DFT results

formula  space group  system  functional  remark  surface energy [J m⁻²]
Ti₂CoGa₃  P6₃/mmc  (101̄0) slab, 13.0 Å slab  HISS  doubtful: it includes the strain energy of another functional's geometry  1.58
Sc2MoO6  P42/mnm  (001) surface, 4.6 Å film  HISS  doubtful: it includes the strain energy of another functional's geometry  1.78